DFT results

- FeAu in P4/mmm, #123: r2SCAN+rVV10 volume 14.8 Å³ per atom
- MgSc2TiO in P4/mmm, #123: r2SCAN formation enthalpy -1.23 eV atom⁻¹
- SrLaRu2Si2 in P4mm, #99: PBEsol (remark: without LO-TO splitting) maximum zone-center phonon frequency (no LO-TO splitting) 364 1/cm
- Ge6Se5Te in C2/m, #12: PET-MAD-S 1.6 (machine-learned potential) formation enthalpy -0.12 eV atom⁻¹
- Mn2CoGe in P4/mmm, #123: HSE06 (remark: doubtful: it relaxed to a cell whose proportions differ from the given one's by over 8%) speed of sound (shear waves, polycrystal) 2.973 km/s, elastic Debye temperature θ_D 396.7 K
- LaIrSn2 in Cmcm: PBEsol formation enthalpy -0.70 eV atom⁻¹
- C12H11Cl3CoN6 in P-1, #2, at 2 gigapascals: r2SCAN+D3(BJ) softest optical mode frequency at q = 0 (negative if unstable) 20.11 1/cm
- C8H6O2 in P2_1/c, #14: GW (G0W0 from PBEsol) computed direct band gap 5.008 eV
- Hf5RhNi4 in P4/mmm: r2SCAN density 12.79 g/cm3, average distance from each atom to its closest neighbor 2.736 angstrom, lattice parameter a 3.174 angstrom, unit-cell edge length c 15.85 angstrom, average distance from the Ni site to its 8 nearest neighbors 2.736 angstrom
- CmCl3 in P6_3/m, #176, sheared by +1.2% between the [11-20] and [1-100] axes: HSE06 computed energy band gap 5.43 eV
- SrPdCu4 in P-6m2, #187, -0.75% (0001) biaxial strain: N12 E_strain 0.663 meV per atom, average in-plane normal stress (+ tensile, − compressive) -1.145 GPa
- Y2C3N6 in R-3c, #167, +2.4% (0001) biaxial strain: r2SCAN E_strain 5.042 meV per atom, average in-plane normal stress (+ tensile, − compressive) 2.241 GPa